Within DFT (r2SCAN), TiV5Sn2 [P-4m2] is found to have a unit-cell parameter a of 5.021 Å and a lattice constant c of 4.906 Å.
Within DFT (r2SCAN), B substituting for Si in CdSiN2 [I-42d] (1 in 8) is found to have a unit-cell parameter a of 4.778 Å, a lattice constant c of 8.063 Å, an average distance from the dopant site to its 4 nearest neighbors of 1.601 Å and a lattice volume change on a per-atom basis of -2.170 %.
Within hybrid DFT (HSE06), SrZrAs2O8 [C2/m] is found to have a unit-cell parameter a of 8.579 Å, a lattice parameter b of 5.596 Å and a lattice constant c of 7.624 Å.
SrPtPd2As [C2/m] was studied in DFT (r2SCAN), where its unit-cell parameter a equals 8.421 Å, its lattice parameter b equals 8.422 Å and its lattice constant c equals 5.523 Å.
Within DFT (r2SCAN), Rb4PtAs2 [R-3m] is found to have a unit-cell parameter a of 5.870 Å, a lattice constant c of 28.22 Å, a D_calc of 4.063 g/cc, an average nearest-neighbor distance ⟨dNN⟩ of 3.028 Å and a shortest interatomic distance of 2.342 Å.
A mercury-on-zinc substitution (Hg_Zn) in wurtzite-derived Zn2PN3 (25% Hg-doped) was studied in hybrid DFT (HSE06), where its unit-cell parameter a equals 9.542 Å, its lattice parameter b equals 5.595 Å, its lattice constant c equals 5.005 Å, its average distance from the dopant site to its 4 nearest neighbors equals 2.282 Å and its lattice volume change on a per-atom basis equals 6.233 %.
Within DFT (r2SCAN), a thallium-on-potassium substitution (Tl_K) in K2LiScCl6 [I4/m] (1/10 substitution) is found to have a unit-cell parameter a of 6.955 Å, a lattice constant c of 10.26 Å, an average distance from the dopant site to its 8 nearest neighbors of 3.375 Å and a lattice volume change on a per-atom basis of 0.194 %.
Within DFT (PBEsol), an indium-on-molybdenum substitution (In_Mo) in Mo4AlS8 [F-43m] (1/8 substitution) is found to have a unit-cell parameter a of 9.810 Å, an average distance from the dopant site to its 9 nearest neighbors of 2.903 Å and a lattice volume change on a per-atom basis of 4.415 %.